Calculated properties

| Compound | System | Method | Remark | Result |
|---|---|---|---|---|
| non-crystalline Al2O3 with 7.2 surface OH groups per square nanometer | reaction Ru(dmbd)(CO)3 → Ru(dmbd)(CO)2* + CO (Ru(dmbd)(CO)3 = tricarbonyl(2,3-dimethylbutadiene)ruthenium), 1.11 nm² supercell | r2SCAN+rVV10 | one patch of a glass that a learned potential made; the slab has a lower form | Bader net atomic charge of the reacting O at the saddle point -1.36 e; Bader net atomic charge of the reacting Ru at the saddle point 0.85 e; Bader net atomic charge of the reacting C at the saddle point 1.15 e |
| non-crystalline SiO2 with 4.1 surface OH groups per square nanometer | reaction O-H* + MoCl5 → O-MoCl4* + HCl at a full inhibitor layer of (dimethylamino)trimethylsilane (bound by SiMe3(NMe2) + H* → SiC3H9* + C2H7N; 2.8 per nm²), 1.45 nm² supercell | r2SCAN+rVV10 | an unconfirmed saddle; one patch of a glass that a learned potential made; the slab has a lower form | Bader net atomic charge of the reacting O at the saddle point -1.35 e; Bader net atomic charge of the reacting H at the saddle point 0.48 e; Bader net atomic charge of the reacting Mo at the saddle point 2.19 e; Bader net atomic charge of the reacting Cl at the saddle point -0.45 e |
| Ru(0001) + (2×2)-O_hcp at θ = 1/4 | reaction aniline → C6H7N* (in which its C bonds to the surface's O), 1.01 nm² supercell | r2SCAN+rVV10 | - | Bader net atomic charge of the reacting O at the saddle point -0.91 e; Bader net atomic charge of the reacting N at the saddle point -1.07 e |
| amorphous Si3N4 with surface densities of 4.3 NH2 and 4.3 NH per nm² | reaction [C4H10O3Si]H* + HfCp(NMe2)3 → [C4H10O3Si]Hf(C5H5)(NMe2)2* + HNMe2 (HfCp(NMe2)3 = (cyclopentadienyl)tris(dimethylamido)hafnium) at a full inhibitor layer of butyltrihydroxysilane (bound by Si(nBu)(OH)3 + NH2* → SiC4H11O3* + NH3; 3.4 per nm²), 1.16 nm² supercell | r2SCAN+rVV10 | an unconfirmed saddle; one patch of a glass that a learned potential made; the slab has a lower form | Bader net atomic charge of the reacting O at the saddle point -1.56 e; Bader net atomic charge of the reacting H at the saddle point 0.55 e; Bader net atomic charge of the reacting Hf at the saddle point 2.37 e; Bader net atomic charge of the reacting N at the saddle point -1.27 e |
| non-crystalline HfO2 with 6.7 surface OH groups per square nanometer | reaction MoO2Cl2 → MoO2Cl* + Cl* at a full inhibitor layer of butylphosphonic acid (bound by BuPO3H2 + OH* → PC4H10O3* + H2O; 3.3 per nm²), 1.19 nm² supercell | r2SCAN+rVV10 | an unconfirmed saddle; one patch of a glass that a learned potential made | Bader net atomic charge of the reacting O at the saddle point -1.29 e; Bader net atomic charge of the reacting Hf at the saddle point 2.69 e; Bader net atomic charge of the reacting Mo at the saddle point 2.61 e; Bader net atomic charge of the reacting Cl at the saddle point -0.70 e |
| amorphous TiO2 with 4.1 OH per nm² | reaction O-[C6H11]* + Hf(NMe2)4 → O-Hf(NMe2)3* + [C6H11]NMe2 (Hf(NMe2)4 = tetrakis(dimethylamido)hafnium) at a full inhibitor layer of 3-hexyne (bound by hexyne + H* → C6H11*; 2.7 per nm²), less one molecule per cell,, 1.46 nm² cell | r2SCAN+rVV10 | one patch of a glass that a learned potential made | Bader net atomic charge of the reacting O at the saddle point -1.23 e; Bader net atomic charge of the reacting C at the saddle point 0.58 e; Bader net atomic charge of the reacting Hf at the saddle point 2.47 e; Bader net atomic charge of the reacting N at the saddle point -1.10 e |
| amorphous InGaZnO4 with 6.9 OH per nm² | reaction OH* + N2H4 → NHNH2* + H2O (surface group's replacement), 1.16 nm² cell | r2SCAN+rVV10 | one patch of a glass that a learned potential made; charges from the smooth valence density | Bader atomic charge on the reacting O centre at the saddle point -1.31 e; Bader atomic charge on the reacting Ga centre at the saddle point 1.88 e; Bader atomic charge on the reacting N centre at the saddle point -0.93 e; Bader atomic charge on the reacting H centre at the saddle point 0.58 e |
| (111) surface of platinum carrying 3.7 O per nm² on the terrace | etch step *PtO + *O → PtO2(g) (the Pt is an adatom, and takes O from the terrace), 1.07 nm² surface cell | r2SCAN+rVV10 | its electronic state is in doubt | QTAIM charge of the reacting O atom in the transition state -0.72 e |
| hydroxylated monoclinic ZrO2(-111), with 4.5 bridging OH per nm² | reaction [C2H3O2]* + Ru(tmm)(CO)3 → [C2H3O2]Ru(tmm)(CO)2* + CO (Ru(tmm)(CO)3 = tricarbonyl(trimethylenemethane)ruthenium) at a full inhibitor layer of acetic acid (bound by AcOH + OH* → C2H3O2* + H2O; 4.5 per nm²), 1.33 nm² cell | r2SCAN+rVV10 | - | Bader net atomic charge of the reacting O at the saddle point -1.25 e; Bader net atomic charge of the reacting Ru at the saddle point 0.88 e; Bader net atomic charge of the reacting C at the saddle point 1.18 e |
| amorphous Ta2O5 with 4.7 OH per nm² | reaction Ru(PhEt)(Et-chd) → RuC8H12* + C8H10* (Ru(PhEt)(Et-chd) = (1-ethyl-1,4-cyclohexadiene)(ethylbenzene)ruthenium), 1.27 nm² cell | r2SCAN+rVV10 | crowded by its periodic images; one patch of a glass that a learned potential made; the saddle may be that of another motion; the slab has a lower form | Bader net atomic charge of the reacting O at the saddle point -1.21 e; Bader net atomic charge of the reacting Ru at the saddle point 0.46 e |